Formula  Symmetry  System  Functional  Remark  Result
OH- and H-passivated Si(100)-2×1 with one of each per dimer, lined up on opposite sides of the dimer row  -  reaction O-H* + MgCp2 → O-Mg(C5H5)* + CpH (first ligand exchange), simulation cell of area 1.18 nm²  HSE06-D3(BJ)//r2SCAN+rVV10  its k-points omit Γ, so the gap may be too wide  energy of the slab's lowest unoccupied state relative to the vacuum level after reaction and removal of any gas-phase product -3.51 eV
reaction of SiHCl3 with N2H4 to form SiHCl2NHNH2 and HCl in the gas phase  -  -  CCSD(T)//ωB97X-D3(BJ)  the same calculation in ωB97M-V missed its lab check on activation energies  enthalpy barrier at 298 K with respect to the free reactants on the singlet potential energy surface 40.2 kJ mol⁻¹
cubic Rh  Fm-3m  ledge along [011] on the (100)-oriented surface, no reconstruction, monolayer-high  LDA on rescaled PBEsol geometries  the same calculation in r2SCAN+rVV10 missed its lab check  E_step per unit length (extrapolated to L → ∞ from terrace widths L = 4.0–14.7 Å) 89.2 meV/Å
Br⁻ formation from gaseous MoBr4 by electron-induced ion-pair dissociation, leaving MoBr3⁺  -  -  B2GP-PLYP-D3(BJ)//ωB97X-D3(BJ)  not checked against measurements  thermochemical threshold at 0 K 8.28 eV
NaCl-type Al0.83Sc0.17N with Y substituting 16.7% of the cations  -  fully relaxed, single Al32Sc8Y8N48 SQS  HSE06 on r2SCAN+rVV10 geometries  not checked against measurements  valence-band maximum relative to that of the wurtzite phase, aligned at the anions 0.98 eV; conduction band minimum relative to that of the wurtzite phase, anion-aligned -0.99 eV
bilayer of MoSSe (Se-Mo-S from the bottom) on MoSSe (S-Mo-Se from the bottom) sliding from AbA BaB to AbA CbC stacking  -  stacking order: bottom → top, anions: uppercase  optB86b-vdW  not checked against measurements; sensitive to the choice of valence shells  AbA BaB interlayer binding energy 25.44 meV/Å^2; sliding energy barrier from AbA BaB stacking 29.56 meV per unit cell; area-normalized sliding barrier from the AbA BaB state 3.281 meV/Å^2; interlayer sliding barrier starting from AbA CbC stacking 2.20 meV per unit cell; ideal interlayer shear strength for sliding from AbA BaB stacking 667 MPa
N on O's site in amorphous In-Ga oxide (In:Ga = 1:2)  -  at an O site originally bonded to Ga at 1.78 Å, In at 2.05 Å, In at 2.12 Å  HSE06 (relaxed in HSE06)  a learned potential made the glass; not checked against measurements, and a related check on crystals missed; the RPA puts such levels lower in energy; one site in one model; includes a lasting rearrangement of the glass  E_CBM - E(+/-) 1.24 eV
isolated slab with 5 metal-atom layers built from bulk non-polar Pbcn Hf0.5Zr0.5O2 in the (111) orientation  -  bare slab biaxially strained by +3%, Hf and Zr on alternating cation planes, indices based on a 4.9 × 5.7 × 5.2 Å unit cell  one-shot HSE06 on r2SCAN+rVV10 orbitals and geometries  not checked against measurements; it may have no barrier to the lower form; only metastable; the k-mesh can miss a band edge  ionization potential E_vac − E_VBM at the positively polarized surface 7.53 eV; ionisation energy at the polarisation's negative face 7.62 eV; χ (P⁺ surface) 2.19 eV; EA (negative polar face) 2.28 eV; theoretical VBM–CBM gap (counting any surface states) 5.34 eV
gaseous Co(SiH3)⁺  -  quartet, cation of: (silyl)cobalt  r2SCAN-D4//ωB97X-D3(BJ)  the doublet is spin-contaminated, so the true gap may differ much  ΔE_el(quartet → doublet) 0.15 eV
decomposition of SiHI2* into SiHI* and I* over the Mo/Si-terminated (110) facet of MoSi2 in its tetragonal phase  -  -  rev-vdW-DF2  not checked against measurements  energy change of the surface reaction, each species adsorbed on its own 0.15 eV
a 5-atom Pt cluster on Cu(100)  -  lowest flat-lying form  r2SCAN+rVV10  -  shortest Pt-Pt bond length in the cluster 2.56 Å; shortest bond length to surface Cu 2.46 Å; Q_Bader of the cluster -1.94 e; Σm_Hirshfeld over the cluster atoms (spin only) 0.0 μB; adhesion energy from a single-point free-cluster reference at the supported geometry (positive if bound) 17.35 eV
clean W(110) surface  -  reaction MoF6 → MoF5* + F* at a full inhibitor layer of bis(dimethylamino)dimethylsilane (bound by SiMe2(NMe2)2 → SiC4H12N* + C2H6N*; 1.3 per nm²), supercell area of 1.48 nm²  rev-vdW-DF2//r2SCAN+rVV10  not checked against measurements; an unconfirmed saddle; other bonds change too; the inhibitors move aside, over an unknown barrier  transition-state energy relative to the separated reactants -2.15 eV; activation energy E_a referenced to the adsorbed state 0.03 eV; change in transition-state energy due to the inhibitor (inhibited − uninhibited, most favorable site on each) 0.46 eV
breaking of the Ga-O bond in a cluster model of Ga2O3, GaF2(H2O)-OGa(OH)2(H2O), by aqueous H2O2 along a pathway that preserves the latter's O-O bond  -  3 addl. explicit H2O, 1 M etchant, alt. path (not lowest found), ligand association at the metal first  ωB97M-V/SMD//B3LYP-D4  this method missed its lab check; the metal has fewer neighbors than in many solids, so may react far more easily than its film; the metal may hold too few waters; ωB97M-V's barriers on metals are below measured ones; forms with a further bridge, which can be much lower, were left out  Gibbs free energy barrier at 25 °C (largest rise from the reactants or any preceding minimum) 49.6 kJ mol⁻¹
SiH3OC(CH3)(CHC(CH3)(O))* on Si-terminated CoSi2(111)  -  -  detailed balance with unit sticking on optB88-vdW//rev-vdW-DF2  the same calculation in rev-vdW-DF2 missed its lab check on binding energies; a lower, chelated state may have been missed  log10 of the desorption rate constant in s⁻¹ at 200 °C 5.9; log10 of the desorption rate constant in s⁻¹ at 300 °C 8.2; log10 of the desorption rate constant in s⁻¹ at 400 °C 9.7
alpha-Al2O3  R-3c  migration of the copper interstitial, path: the lowest for long-range travel within one plane, charge +1  HSE06 hybrid DFT  not checked against measurements  barrier height for migration 1.89 eV; activation volume for migration (positive when the barrier increases with pressure) 4.1 Å3; dE_m/dε for in-plane biaxial strain, (001) plane (ε > 0 in tension) -114 meV/%; minimum strain derivative of the migration barrier over orientations, uniaxial stress along [100] (tensile strain positive) -76 meV/%; largest (most positive) strain coefficient of the migration energy among orientations, under uniaxial tension along [100] 10 meV/%
Ti–O bond cleavage in Ti(OH)3-OTi(OH)3 (a cluster model of TiO2) by H3PO4 in aqueous solution  -  3 additional explicit water molecules, 1 M etchant, pathway in which the metal first binds the incoming group  ωB97M-V/SMD//B3LYP-D4  this method missed its lab check; includes the metal's uptake of water; the metal may hold too few waters; forms with a further bridge, which can be much lower, were left out  electronic energy of the third intermediate relative to the separated reactants (with the bond whole and a new group other than water on the metal) -98.2 kJ/mol; electronic energy of TS4 (Ti–O bond cleavage) relative to the separated reactants -66.5 kJ mol⁻¹; electronic energy of the exit-channel complex relative to the separated-reactant asymptote -60.9 kJ mol⁻¹
amorphous InGaZnO_x (In/Ga/Zn molar ratio 1/2/1)  -  O atom (bonded to 2 In and 2 Zn at 1.99 to 2.23 Å), non-defective cell, melt-quench realization 3  HSE06 on r2SCAN geometries  such values missed their lab check; a learned potential made the glass  nuclear quadrupole coupling constant C_Q of ¹⁷O -2.55 MHz
substitutional Al at the Ir site of the Σ5 (310)[001] symmetric tilt grain boundary in CsCl-type IrAl  -  one antisite atom per 0.85 nm²  r2SCAN meta-GGA  not checked against measurements  Rice-Wang change in reversible work of separation per antisite atom (negative if embrittling), antisite atom at its energetically preferred site on either cleaved surface -1.51 eV; change in work of separation normalised per unit area, antisite at its most stable site on either fracture surface -0.28 J m⁻²; surface segregation energy of an antisite defect in bulk IrAl, most stable site on either fracture surface, negative if bound -3.18 eV
hydroxylated α-cristobalite SiO2(101) with 4.9 single silanols per nm²  -  reaction O-Ru(C5H5)* + H2O → O-Ru(OH)* + CpH (co-reactant's ligand exchange; following O-H* + RuCp2 → O-Ru(C5H5)* + CpH; the grafted Ru is bonded to one O and one OH of the surface), surface supercell of 1.63 nm²  transition-state theory on HSE06-D3(BJ)//r2SCAN+rVV10  r2SCAN+rVV10 missed its lab check on barriers; a lower path may exist; a spin crossing wasn't calculated; the products lie above the transition state  log₁₀ of the first-order rate constant for reaction from the adsorbed state, in s⁻¹, at 400 °C 0.9
polar o-Hf0.5Zr0.5O2 with 6.25% of the cations replaced by Ge  -  lattice-matched to the polar phase's (001) plane under +3% biaxial strain, own minimum-energy orientation, cation disorder from a single Hf15Zr15Ge2O64 SQS  r2SCAN+rVV10  not checked against measurements; the best-oriented polar phase is strongly distorted  pseudocubic short-axis length 4.947 Å; median of the three pseudocubic lattice parameters 5.168 Å; largest of the three pseudocubic cell lengths 5.436 Å
polar orthorhombic Pca2₁ HfO2 with Y on an Hf site paired with a vacant O site at the 180° domain wall on (100)  -  same sign of tetragonal distortion in both domains, no polar-layer offset, defect of charge +1 at fractional coordinates (0.5, 0, 0.5) and (0.25, -0.25, 0.75) of the paraelectric parent, 3-coordinated oxygen site, wall area 51 Å² per defect  r2SCAN on r2SCAN+rVV10 geometries  not checked against measurements; uncorrected for its images' field, which can attract the wall  absolute difference in defect energy between the two domains 0.119 eV
neutral I atom interacting with a neutral Ta atom in vacuum  -  zero of energy at infinitely separated atoms, lowest electronic state obtained  scalar-relativistic ωB97M-V  not checked against measurements  pair interaction energy at an interatomic distance of 0.9 Å 472.7 eV; pair interaction energy at an interatomic distance of 1 Å 304.1 eV
amorphous InGaZnO_x (In/Ga/Zn molar ratio 1/3/2)  -  Ga atom (bonded to 4 O; 3.34 Å from the defect) at interstitial H (charge +1; as a hydroxyl; nearest metals Zn at 2.5 Å, In at 2.7 Å, Zn at 2.8 Å, Ga at 3.0 Å and Zn at 3.0 Å)  r2SCAN meta-GGA  not checked against measurements; a learned potential made the glass; without the cell's charged background, about 0.2 eV higher per unit of positive charge; with the core hole its sign may differ  initial-state Ga 1s core-level shift (CLS) from the mean Ga binding energy in the defect-free film -0.04 eV; initial-state Ga 1s core-level binding energy shift relative to the same atom in the defect-free structure 0.05 eV
Y adatom on Al/Y-terminated D019 Al3Y(10-10)  -  without reconstruction, thermodynamically most stable termination  DFT (PBEsol)  not checked against measurements  E_f^eff at 300 °C (relative to stoichiometric bulk) 1.41 eV